Within WC, ordered W0.5Mo0.5 (space group #65) (-1.2% biaxial strain in the (001) plane) (remark: without LO-TO splitting) is found to have a top zone-centre optical mode of 255 cm^-1.